Simulation summary

Formula & Symmetry & System & Functional & Density of states within about 0.2 eV of the Fermi level [states/eV per atom] \\
\hline
Mg-Rh-In compound Mg$_{2}$Rh$_{3}$In & P4/mmm, No. 123 & (101) facet, 11.9 Å thick layer & GGA-PBEsol & 0.600 \\
Ta$_{7}$Se$_{12}$ (tantalum selenide) & C2/m, No. 12 & two-dimensional crystal, 2 monolayers & HSE06+D3(BJ) & 0.343 \\